Simulation summary

Pt atom dissolved interstitially in amorphous Al₂O₃, q = 0, mean over supercells
functional: r2SCAN+rVV10 on r2SCAN geometries
remark: not checked against measurements; a learned potential made the glass
effective migration barrier over 10 Å, measured from the lowest site: 3.29 eV

an extra Ni atom in hydrogenated amorphous silicon carbide (SiC:H) with 42% H, charge 0, mean over cells
functional: HSE06 on r2SCAN geometries
remark: not checked against measurements; the glass is a bond-switching model
effective migration barrier over 10 Å, measured from the lowest site: 1.83 eV

Zn atom dissolved interstitially in amorphous HfO₂, q = +2, mean over supercells
functional: PBEsol on r2SCAN geometries
remark: not checked against measurements; a learned potential made the glass
effective migration barrier over 10 Å, measured from the lowest site: 2.37 eV

Al atom dissolved interstitially in amorphous GeSe, q = +2, mean over supercells
functional: PBEsol on r2SCAN geometries
remark: not checked against measurements; a learned potential made the glass; charge or spin leaves the guest in some cells; a lower path may be missing
effective migration barrier over 10 Å, measured from the lowest site: 1.38 eV

an extra Mg atom in amorphous Na2Si2O5, charge +2, mean over cells
functional: r²SCAN
remark: not checked against measurements; a learned potential made the glass; a lower path may be missing
effective migration barrier over 10 Å, measured from the lowest site: 2.82 eV

Zn atom dissolved interstitially in amorphous SnO₂, q = +2, mean over supercells
functional: r²SCAN
remark: not checked against measurements; a learned potential made the glass; may be too low, as a lower state was found
effective migration barrier over 10 Å, measured from the lowest site: 2.55 eV

an extra Li atom in amorphous HfAl2O5, charge +1, mean over cells
functional: DD-PBE0 on r2SCAN geometries
remark: not checked against measurements; a learned potential made the glass
effective migration barrier over 10 Å, measured from the lowest site: 1.91 eV

Ag atom dissolved interstitially in amorphous Al₃O₃N, q = 0, mean over supercells
functional: DD-PBE0 on r2SCAN geometries
remark: not checked against measurements; a learned potential made the glass
effective migration barrier over 10 Å, measured from the lowest site: 2.33 eV

an extra Co atom in amorphous HfSiO4, charge 0, mean over cells
functional: DD-PBE0 on r2SCAN geometries
remark: not checked against measurements; a learned potential made the glass; charge or spin leaves the guest in some cells; an electronic state is unsure
effective migration barrier over 10 Å, measured from the lowest site: 1.15 eV

interstitial Rh in Si-rich a-SiN:H (13 at.% H), q = +1, mean over supercells
functional: DD-PBE0 on r2SCAN geometries
remark: not checked against measurements; the glass is a bond-switching model; an electronic state is unsure; a lower path may be missing; the glass settles at the lowest site, which raises the barrier
effective migration barrier over 10 Å, measured from the lowest site: 3.13 eV

an extra Ni atom in amorphous silicon oxycarbide with 9% C and no H, charge +1, mean over cells
functional: r²SCAN
remark: not checked against measurements; the glass is a bond-switching model
effective migration barrier over 10 Å, measured from the lowest site: 1.26 eV

Ru atom dissolved interstitially in amorphous TiSi₂O₆, q = +2, mean over supercells
functional: r2SCAN+rVV10 on r2SCAN geometries
remark: not checked against measurements; a learned potential made the glass
effective migration barrier over 10 Å, measured from the lowest site: 2.11 eV

borosilicate glass with 4 B per 15 Si and one extra Ag atom, q = +1, mean over supercells
functional: HSE06 on r2SCAN geometries
remark: not checked against measurements; the glass is a bond-switching model
effective migration barrier over 10 Å, measured from the lowest site: 0.42 eV

Ge atom dissolved interstitially in amorphous Ta₃N₅, q = +4, mean over supercells
functional: HSE06 on r2SCAN geometries
remark: not checked against measurements; a learned potential made the glass; a lower path may be missing
effective migration barrier over 10 Å, measured from the lowest site: 4.84 eV

Co atom dissolved interstitially in amorphous Y₂O₃, q = 0, mean over supercells
functional: PBEsol on r2SCAN geometries
remark: not checked against measurements; a learned potential made the glass; an electronic state is unsure
effective migration barrier over 10 Å, measured from the lowest site: 2.04 eV

Ni atom dissolved interstitially in amorphous La₂Hf₂O₇, q = +1, mean over supercells
functional: PBEsol on r2SCAN geometries
remark: not checked against measurements; a learned potential made the glass
effective migration barrier over 10 Å, measured from the lowest site: 1.15 eV